First-principles data

We ran r2SCAN on hexagonal In3Au2Ca3 in P-62m and found that its stiffness coefficient c11 is 83.2 GPa, its stiffness coefficient c12 is 42.6 GPa, its stiffness coefficient c13 is 38.5 GPa, its stiffness coefficient c33 is 55.8 GPa and its stiffness coefficient c44 is 32.4 GPa.
We ran r2SCAN on hexagonal Al3GaZn3 in P63/m and found that its real permittivity ε′ at 633 nm is -57 and its imaginary relative permittivity (2nk) at 633 nm is 14.
When tetragonal AgMgSr6 in I4/mmm is calculated with r2SCAN, the average QTAIM atomic volume of Sr is 41.3 Å3, the average QTAIM atomic volume of Mg is 56.1 Å3 and the average QTAIM atomic volume of Ag is 51.5 Å3.
When tetragonal Pt2YCa in P4/mmm is calculated with r2SCAN (remark: metallic, and in good metals electrons carry most of the heat), the electron thermal conductivity ke at 300 K (WF law) is 110 W m⁻¹ K⁻¹, the K/G is 2.29, the compressional wave velocity is 3.70 km s⁻¹, the transverse elastic wave velocity vt is 1.94 km s⁻¹, the mean sound speed is 2.17 km s⁻¹, the TD is 234 K and the minimum lattice thermal conductivity is 0.55 W m⁻¹ K⁻¹.
When orthorhombic Ni9MnLa2 in Cmmm is calculated with r2SCAN, the average QTAIM atomic volume of La is 19.4 Å3, the average QTAIM atomic volume of Mn is 12.9 Å3 and the average QTAIM atomic volume of Ni is 13.4 Å3.
When triclinic PdLaF6 in P-1 is calculated with r2SCAN, the largest magnetic moment from the spin density integrated over an atomic sphere is 0.62 Bohr magnetons.
We ran r2SCAN on tetragonal Cr3W4V in P4/mmm and found that its ρλ product along the least favorable axis is 11.4 ×10⁻¹⁶ Ω m².
When trigonal SnGeSe3 in P-31m is calculated with r2SCAN+rVV10, the absorption cross section per unit volume of a small sphere in water from 400 to 700 nm is 8.3 μm²/μm³ and the absorption cross section per unit volume of a small sphere in water from 700 to 1350 nm is 1.9 μm²/μm³.
When YVSbO6 in Cc is calculated with r2SCAN+U, the formation energy per atom is -2.6 eV/atom.
We ran r2SCAN+rVV10 on tetragonal SbCl3F2 in I-4 and found that its formation energy relative to the convex hull is 0.0 meV atom⁻¹, its cohesive energy is 2.96 eV/atom, its density ρ is 3.09 g/cm3 and its E_form (SOC) is -1.538 eV/atom.
When the 189Os Mössbauer spectrum of Ca2NiOsO6 in P21/c is calculated with r2SCAN, the Os isomer shift relative to a ¹⁸⁹Ir source is -0.89 mm/s.
We ran r2SCAN on tetragonal SnTiFe2 in P4/mmm and found that its density of states at the Fermi level is 0.54 per eV per atom.